DFT results

Hf0.5Zr0.5O2 (polar orthorhombic, No. 29) doped with Sr and Ta on 6.25% and 12.5% of the cation sites respectively, stress-free, one quasi-random Hf13Zr13Ta4Sr2O64 cell, uniform polarization reversal with the polar and spacer layers swapping roles by HSE06 on r2SCAN+rVV10 geometries (remark: another path to the same state is lower) -> theoretical band gap (at the transition state) 5.44 eV
wurtzite GaN co-doped with Be (12.5% of cation sites) and Hf (12.5% of cation sites), stress-free, one quasi-random Ga36Be6Hf6N48 cell by HSE06 on r2SCAN+rVV10 geometries (remark: this method missed its lab check) -> theoretical band gap (counting any defect levels) 3.17 eV
polar orthorhombic HfO2 with Ti substituting for 6.25% of the cations, (111) film at -2% biaxial strain, one quasi-random Hf30Ti2O64 cell, uniform polarization reversal with the polar and spacer layers swapping roles by HSE06 on r2SCAN+rVV10 geometries -> theoretical band gap (at the transition state) 4.98 eV
Ruddlesden-Popper Ba4Ti3O10, (001) film at -2% biaxial strain, space group Fmm2 by HSE06 on r2SCAN+rVV10 geometries (remark: not checked against measurements) -> theoretical band gap 3.33 eV
zinc blende GaN with Ca on 8.33% of the cation sites and Nb on 4.17% of the cation sites, stress-free, one quasi-random Ga42Ca4Nb2N48 cell by HSE06 on r2SCAN+rVV10 geometries (remark: this method missed its lab check) -> theoretical band gap (counting any defect levels) 2.30 eV
perovskite CaTiO3:La,Sc (4 La_Ca + 4 Sc_Ti per 8 f.u.), one quasi-random cell, stress-free, space group P1 by DFT-LDA (remark: not checked against measurements) -> theoretical band gap 2.42 eV
tetragonal (P42/nmc) ZrO2 with N on 3.12% of the anion sites and H on 3.12% of the anion sites, stress-free, Zr32O60N2H2 cell by HSE06 on r2SCAN+rVV10 geometries (remark: not checked against measurements) -> theoretical band gap (counting any defect levels) 4.75 eV
polar Pca2₁ phase of ZrO2 with 6.25 cat.% Er and compensating vacancies on 1.56% of O sites, clamped to the polar phase's (001) plane at +2% biaxial strain, in its own lowest orientation, one quasi-random Zr30Er2O63 cell by HSE06 on r2SCAN+rVV10 geometries (remark: not checked against measurements; 4f levels left out) -> theoretical band gap (counting any defect levels) 4.88 eV
Nd-substituted Pbca ZrO2 (antipolar orthorhombic), Nd/(all cations) = 6.25%, compensating O vacancy site fraction = 1.56%, clamped to the polar phase's (001) plane at -2% biaxial strain, in its own lowest orientation, one quasi-random Zr30Nd2O63 cell by HSE06 on r2SCAN+rVV10 geometries (remark: not checked against measurements; 4f levels left out) -> theoretical band gap (counting any defect levels) 4.98 eV
PtSe2-supported SnSSe layer (Se-Sn-S upward) in AbC AcB registry, sites lettered from the bottom, anions in capitals, strained to a common lattice by rev-vdW-DF2 (remark: not checked against measurements) -> theoretical band gap 0.22 eV
bilayer of PtSSe (Se-Pt-S from the bottom) on PtSSe (S-Pt-Se from the bottom) in AbC AcB stacking, sites lettered from the bottom, anions in capitals by DFT-LDA (remark: not checked against measurements) -> theoretical band gap 0.81 eV
rock-salt MgO with 1 Al in place of Mg and 1 Li in place of Mg in a 16 f.u. cell, lowest arrangement found, stress-free, space group I4/mmm by DD-PBE0 on r2SCAN+rVV10 geometries (remark: not checked against measurements) -> theoretical band gap 8.26 eV
Sr-substituted m-phase Hf0.5Zr0.5O2 (P21/c) with a Sr cation fraction of 3.12% and a compensating O-vacancy fraction of 1.56%, clamped to the polar phase's (001) plane at +3% biaxial strain, in its own lowest orientation, one quasi-random Zr16Hf15SrO63 cell by DFT (PBEsol) (remark: not checked against measurements) -> theoretical band gap (counting any defect levels) 3.77 eV
180-degree domain wall lying in (010) in ferroelectric Pca21 Hf0.5Zr0.5O2, with the tetragonal pattern kept and the polar layers shifted by half a cell, cations ordered in planes that alternate along a by r2SCAN+rVV10 (remark: not checked against measurements) -> theoretical band gap (of a single domain, on the supercell's k-mesh) 4.61 eV, theoretical band gap (with the walls, on the supercell's k-mesh) 4.58 eV, valence band edge relative to a single domain's 0.05 eV, conduction band edge relative to a single domain's 0.02 eV
stack of two identically oriented MoSi2N4 monolayers in the AbBcBbA BcCaCcB arrangement, at -4% biaxial strain, sites lettered from the bottom, anions in capitals by rev-vdW-DF2 (remark: not checked against measurements) -> theoretical band gap 2.61 eV
polar orthorhombic (Pca21) ZrO2, (011) film at -2% biaxial strain, uniform polarization reversal with the polar and spacer layers swapping roles by HSE06 on r2SCAN+rVV10 geometries -> theoretical band gap (at the transition state) 5.75 eV